Simulation summary

TlReOCl4 [C2/m] by r²SCAN+rVV10 => convex hull distance ΔE_hull 13 meV atom⁻¹, E_coh 3.85 eV per atom, ρ 5.75 g cm⁻³, formation enthalpy with spin-orbit coupling -1.182 eV per atom
C6H3Cl2OTl [P21/c], O vacancy, in equilibrium with the phases into which the crystal would decompose by r²SCAN+rVV10 with HSE06 band edges => formation energy at the VBM for charge state +2 1.92 eV, formation energy at the VBM for charge state +1 1.07 eV, formation energy at the VBM for charge state 0 1.24 eV, formation energy at the VBM for charge state -1 4.55 eV, formation energy at the VBM for charge state -2 8.56 eV
barium monosilicide [Cmcm, #63], (110)-oriented surface, top layer Ba, then Si by r²SCAN => WF 1.84 eV
podlesnoite (BaCa2(CO3)2F2), self-localized hole by r²SCAN => self-trapping energy 0.97 eV, level position above the VBM 2.29 eV, energy cost of the lattice distortion 1.32 eV, hopping barrier 0.25 eV